Computed values

[PET-MAD-S 1.6 (machine-learned potential)] lithium silver chloride (Li₄AgCl₅) (space group I4/mmm) (remark: without LO-TO splitting): top zone-centre optical mode = 354 cm-1
[MACE-MPA-0 (machine-learned potential)] platinum palladium silicide (PtPdSi) (space group I4̄m2) (remark: doubtful; without LO-TO splitting): top zone-centre optical mode = 296 cm-1
[GGA-PBE] TiNb₃C₂N₂ (space group P6̄m2) (remark: without LO-TO splitting): top zone-centre optical mode = 712 cm-1
[MACE-MPA-0 (machine-learned potential)] Sn₂GeSeTe₂ (space group P3m1) (remark: without LO-TO splitting): top zone-centre optical mode = 162 cm-1
[PET-OMAD-S (machine-learned potential)] intermetallic Ta₂WMo₂ (space group Fmmm) (remark: without LO-TO splitting): top zone-centre optical mode = 224 cm-1
[PET-MAD-S 1.6 (machine-learned potential)] SnSi₂CGe₂ (space group Cm) (remark: without LO-TO splitting): top zone-centre optical mode = 714 cm-1
[SevenNet-l3i5 (machine-learned potential)] Zn₄SSeTe₂ (space group Cm) (remark: without LO-TO splitting): top zone-centre optical mode = 272 cm-1
[PBE+D3(BJ)] calcium magnesium iodide (CaMg₂I₆) (space group C2/m) (remark: without LO-TO splitting): top zone-centre optical mode = 247 cm-1